First-principles data

When the aluminum–arsenic complex (Al_{Si}–As_{Si}) in α-quartz SiO2 is calculated with HSE06, the binding energy (positive if they attract) (Fermi level at the valence band's top) is 0.27 eV, the binding energy (positive if they attract) (Fermi level at mid-gap) is 1.33 eV, the binding energy (positive if they attract) (Fermi level at the conduction band's bottom) is -0.92 eV and the binding energy (positive if they attract) (between neutral defects) is 4.46 eV.
When the carbon–magnesium complex (C_{O}–Mg_{Zr}) in m-ZrO2 is calculated with HSE06, the binding energy (positive if they attract) (C_O(+2) + Mg_Zr(-2) → C_O–Mg_Zr(0)) is 1.76 eV, the binding energy (positive if they attract) (C_O(0) + Mg_Zr(-2) → C_O–Mg_Zr(-2)) is 0.38 eV and the binding energy (positive if they attract) (C_O(-2) + Mg_Zr(-2) → C_O–Mg_Zr(-4)) is -1.26 eV.